compound & symmetry & system & functional & remark & result \\
\hline
substitutional N at the O site in a-InGaZnO with In:Ga:Zn = 2:1:1 & - & 4-fold O site, pre-defect distances 1.92/2.02 Å to Zn and 2.09/2.15 Å to In & DD-PBE0 & a learned potential made the glass; not checked against measurements, and a related check on crystals missed; a single hole may be bound too weakly; one site in one model & effective correlation energy U -0.56 eV \\
adsorbed layer of N atoms on Co/Si-terminated CoSi2(110) & - & supercell area of 1.21 nm² & rev-vdW-DF2 & not checked against measurements & mean formation energy per adsorbate (0.8 per nm², against N2(g)) -0.35 eV \\
isolated W adatom on W(110) with in-surface Pt at a concentration of 1/4 ML & - & - & transition-state theory on r2SCAN+rVV10 & not checked against measurements; the added element's arrangement is assumed & rate per path of hopping in the easiest direction (25 °C) 8.8e-12 s⁻¹; rate per path of hopping in the easiest direction (100 °C) 4.5e-07 s⁻¹; rate per path of hopping in the easiest direction (250 °C) 0.11 s⁻¹; rate per path of hopping in the easiest direction (400 °C) 99 s⁻¹ \\
the gas-phase dissociative ionization e⁻ + ZnMe(OSiH3) → Zn(OSiH3) + CH3⁺ + 2 e⁻ & - & - & CCSD(T)//ωB97X-D3(BJ) & not checked against measurements & thermochemical threshold energy at 0 K 13.16 eV \\
reaction C2H4* → 2 CH2* on Mo/N-terminated β-Mo2N(001) & - & - & rev-vdW-DF2 & not checked against measurements & reaction energy (each species adsorbed separately) 0.05 eV \\
HfO2:Ti (6.25 cat%) in the monoclinic P21/c phase & - & Hf30Ti2O64 SQS supercell, one configuration, matched to the polar phase's (001) plane at -2% biaxial strain, own lowest-energy orientation & r2SCAN+rVV10 & not checked against measurements & energy relative to the polar Pca21 film -41.5 meV per formula unit \\
MoSi2 & I4/mmm & Ga on Mo's site at the stacking fault on (110), with a shift of 1/4[1-11] & DFT (r2SCAN) & not checked against measurements & segregation energy (on the site nearest the fault plane, negative if bound) 0.087 eV; segregation energy (on the lowest site near the fault, negative if bound) -0.205 eV \\
Cu atom dissolved interstitially in amorphous Ta50C25N25 & - & seeded in the largest open-volume sites and relaxed, site-averaged & PBEsol on r2SCAN geometries & not checked against measurements; a learned potential made the glass & solution energy (against bulk Cu) 0.44 eV \\
wet chemical oxidation of the Si-Ge bond in SiGe (cluster model SiH2(OH)-Ge(GeH3)3) by HO2⁻ in water & - & 3 extra explicit H2O, [etchant] = 1 M, multistep oxidation pathway & LC-ωPBE-D3(BJ)/SMD//B3LYP-D4 & this method missed its lab check; ωB97M-V's barriers for Ge and SiGe are far above those from measured etch rates & Gibbs energy barrier at 25 °C (largest rise from the reactants or any minimum reached first) 46.7 kJ/mol; log10 of the Eyring rate per bond in s⁻¹ (25 °C, 1 mol/L of etchant) 4.6 \\
an isolated pair of neutral Ti and V atoms & - & lowest electronic state found, spin-unrestricted & scalar-relativistic r2SCAN & - & expectation value of S² (1.1 Å apart) 0.75; expectation value of S² (1.2 Å apart) 0.75; expectation value of S² (1.3 Å apart) 0.75; expectation value of S² (1.4 Å apart) 1.76; expectation value of S² (1.5 Å apart) 3.76; expectation value of S² (1.6 Å apart) 3.77 \\
CH2(ads) on CH3-precovered Ru(0001) with a CH3 areal density of 6.9 × 10^14 cm⁻² & - & supercell area of 1.02 nm² & optB88-vdW//rev-vdW-DF2 & the same calculation in rev-vdW-DF2 missed its lab check on clean surfaces & formation energy (against CH4(g) and H2(g)) 1.11 eV; change in adsorption energy from the clean surface (positive if weaker) 0.61 eV \\
the gas-phase ion-pair formation e⁻ + Rh(N2) → Rh⁻ + N2⁺ + e⁻ & - & - & CCSD(T)//ωB97X-D3(BJ) & not checked against measurements; an atom's spin-orbit lowering may be too small & thermochemical threshold energy at 0 K 15.23 eV \\
(101)-oriented α-cristobalite SiO2 with a single-silanol surface concentration of 4.9 × 10¹⁴ cm⁻² & - & Si atom (in C3H10NOSi; bonded to O, N and C, and to O of the surface) of the adsorbed product of the step O-SiMe2(NMe2)* + H2O → O-SiMe(NMe2)(OH)* + CH4 (earlier: SiMe2(NMe2)2 binds at O-H and loses NMe2 as HNMe2), areal coverage of 0.61 per square nanometer & r2SCAN+rVV10 & the product may have lower forms & bond length Si-O 1.65 Å; bond length Si-N 1.73 Å; bond length Si-C 1.84 Å; bond length Si-O (to the surface) 1.62 Å; height above the adsorbate-free surface's top heavy atom 1.4 Å \\
Pd5AgP & P4/mmm, no. 123 & relaxed using the r2SCAN functional & DFT (r2SCAN) & - & mean Fermi velocity 6.55 ×10⁵ m/s \\
diamond cubic Si & Fd-3m, no. 227 & Au substitutional paired with a C substitutional (Au_Si–C_Si), spin-1/2 center with charge 0, near-Cs symmetry & r2SCAN on HSE06 geometries & - & net spin on all the Au atoms 0.17 electrons; net spin on all the C atoms 0.01 electrons; net spin on all the Si atoms 0.82 electrons \\
clean (110)-oriented NiAl surface & - & surface Al atom (bonded to 6 Ni and Al, and to N of the adsorbate; 0.3 Å above the adsorbate-free surface's top heavy atom; one of 2 alike) beside intact adsorbed Sn(NMe2)4, areal coverage of 1.08 per square nanometer & RPBE ΔSCF on r2SCAN+rVV10 geometries & its lab check passed, but had no case like this; partly dissociated, with a bond stretched by over 18% & core-level Al 2p3/2 binding-energy shift (relative to the substrate's own line) 0.22 eV \\
the gas-phase dissociative electron attachment e⁻ + Te(NH2)2 → Te(NH2) + NH2⁻ & - & - & B2GP-PLYP-D3(BJ)//ωB97X-D3(BJ) & not checked against measurements & thermochemical threshold energy at 0 K 1.61 eV \\
a free-standing (110) film of 8 cation layers cut from polar orthorhombic (Pca21) ZrO2 & - & polar axis c, with 1 NH3 taken up on each face per 37 Å² cell & r2SCAN+rVV10 & not checked against measurements; sensitive to the arrangement of H; the k-mesh can miss a band edge & electron affinity (from the bulk band edge, mean of both faces) 1.73 eV \\
dissociation of adsorbed H2O into adsorbed OH and H on Cu(111) & - & - & harmonic transition-state theory on r2SCAN+rVV10//rev-vdW-DF2 & the same calculation in rev-vdW-DF2 missed its lab check on barriers & log10 of the forward rate constant in s⁻¹ (200 °C) 1.9; log10 of the forward rate constant in s⁻¹ (300 °C) 3.7; log10 of the forward rate constant in s⁻¹ (400 °C) 5.0; log10 of the backward rate constant in s⁻¹ (300 °C, per site at unit coverages) 2.2; log10 of the reaction probability per collision from the gas (300 °C) -7.1 \\
corundum (Al2O3) & - & Zr atom occupying an Al lattice site (Zr_Al), charge -1, spin 1, about C3 symmetry, nucleus: O with 3 Al at 1.81 to 1.97 Å and 1 Zr at 2.23 Å, 2.23 Å from the atom with the most spin, mean of 3 alike & DD-PBE0 on HSE06 geometries & - & isotropic ¹⁷O hyperfine coupling a -1.75 MHz; axial ¹⁷O hyperfine coupling b (A∥ = a + 2b) -1.04 MHz; quadrupole coupling eQVzz/h of ¹⁷O 2.89 MHz; net spin on the atom (in its Voronoi cell) 0.048 electrons \\
gaseous pentakis(dimethylamido)niobium (Nb(NMe2)5) & - & N atom (bonded to 2 C and Nb; N-C 1.44 to 1.45 Å, N-Nb 2.03 Å; one of 4 alike), isolated molecule & PBEsol ΔSCF on r2SCAN+rVV10 geometries & its lab check passed, but lacked some of these elements & core-level N 1s binding energy (from the vacuum level, calibrated to one measured line) 402.81 eV; core-level N 1s binding-energy shift (relative to N bonded to 3 H in gaseous NH3) -2.71 eV \\
gaseous SiMe3(OEt) & - & name: ethoxytrimethylsilane & ωB97M-V//ωB97X-D3(BJ) & - & O 2p share of the orbital emptied by vertical ionization 48 %; C 2p share of the orbital emptied by vertical ionization 33 %; H 1s share of the orbital emptied by vertical ionization 12 %; root-mean-square radius of the orbital emptied by vertical ionization 1.9 Å \\
splitting of chemisorbed SiF3I into adsorbed SiF3 and an iodine adatom on Si-terminated NbSi2(10-12) & - & - & rev-vdW-DF2 & - & Si-I distance in the transition state (breaking bond) 2.59 Å; magnitude of the transition state's imaginary frequency (rigid slab) 69 cm-1; net Bader charge on the adsorbate in the transition state -0.18 e; zero-point correction to the forward barrier -0.02 eV \\
Si3Ge:Al (P-4m2, 4.17% of Si sites, [Al] = 1.5×10²¹ cm⁻³) & - & ordered alloy, periodic array of neutral dopants, site beside 2 Si and 2 Ge, at the undoped r2SCAN lattice, site symmetry mm2, no spin-orbit coupling & HSE06 on r2SCAN geometries & not checked against measurements; another form is close in energy, and other methods may prefer it & dopant scattering potential for holes (rms matrix element times cell volume, between states 0.81 Å⁻¹ apart and 0.34 eV from the band edge) 100 eV Å³ \\
gas-phase reaction SeMe(vinyl) → SeMe + vinyl & - & - & a collision-limit estimate on CCSD(T)//PBE0-D3(BJ) & not checked against measurements & log10 of an upper bound on the high-pressure rate constant in s⁻¹ (200 °C) -15.2; log10 of an upper bound on the high-pressure rate constant in s⁻¹ (300 °C) -9.3; log10 of an upper bound on the high-pressure rate constant in s⁻¹ (400 °C) -5.1 \\
InGaZnO4 & P2/m, no. 10 & Al atom occupying a Ga lattice site paired with a Zn vacancy (Al_Ga–V_Zn), Ga and Zn ordered in rows, charge -2, C1 symmetry, local vibrational mode: the only one found about its light atoms, mainly a stretch of O-Al & RPBE at r2SCAN's lattice & its lab check passed, but had no case like this & harmonic wavenumber 770 cm-1 \\
an O vacancy in amorphous In-Ga-Zn oxide (In:Ga:Zn = 2:1:2) & - & mean over O sites bonded to 2 Ga + 1 Zn & DFT (r2SCAN) & a learned potential made the glass; not checked against measurements & energy relative to the average O site (charge +2) 0.46 eV \\
pair of neutral Sc and Cr atoms in vacuum & - & lowest-lying state found, rV(r)/(Z_1Z_2) in atomic units & scalar-relativistic r2SCAN & not checked against measurements & screening function (1.1 Å apart) 0.00557; screening function (1.2 Å apart) 0.00360; screening function (1.3 Å apart) 0.00223; screening function (1.4 Å apart) 0.00130; screening function (1.5 Å apart) 0.000660; screening function (1.6 Å apart) 0.000280 \\
gas-phase reaction MgCp(iBu) → MgCp + iBu & - & - & r2SCAN-D4//PBE0-D3(BJ) & not checked against measurements & bond dissociation enthalpy at 298 K 226.5 kJ/mol \\
wurtzite AlN with 8.33% Ca and 8.33% Si on the cation sublattice & - & fully relaxed, one Al40Ca4Si4N48 SQS, lowest unconstrained polarization switching pathway found for 48 f.u. & r2SCAN+rVV10 & not checked against measurements & switching barrier 79.9 meV per formula unit \\
zinc-blende InP & F-43m & As on In's site, neutral & DFT (PBEsol) & from a small supercell, whose images affect the defect strongly & distance from As to P (the 4 nearest P) 2.52 Å; stretching force constant between As and P (the 4 nearest P) 3.2 eV/Å² \\
one cobalt atom on an unsupported 1T-PtSe2 monolayer with two selenium vacancies, one on each side, at the closest possible distance & - & - & HSE06+rVV10 on r2SCAN+rVV10 geometries & not checked against measurements; leaving the opening costs more & barrier to pass through the sheet from where it lands 0.74 eV \\